First-principles data

HSE06 gives Co4IrPtPd2Si4 (I-42m) (remark: doubtful: it includes the strain energy of another functional's geometry) an enthalpy of mixing ΔH_mix from the P-4m2 end members Co2PtPdSi2 and Co2IrPdSi2 of -2.650 meV/atom.